{"formula": "monoclinic AuScS₂", "sg": "C2/c", "xc": "r2SCAN meta-GGA", "volume per atom [Å³/atom]": 21.8}